Simulation summary

Within HSE06, a Ge vacancy with added 2 H near the interface of pseudomorphic Si0.5Ge0.5 on Si(001) (3.5 Å into the Si0.5Ge0.5 from interface 1) (remark: one site in one model; shallow levels aren't counted) is found to have a stable charge state at the VBM of Si0.5Ge0.5 of 0.00 e and a stable charge q at the Si0.5Ge0.5 conduction-band edge Fermi level position of -1 e.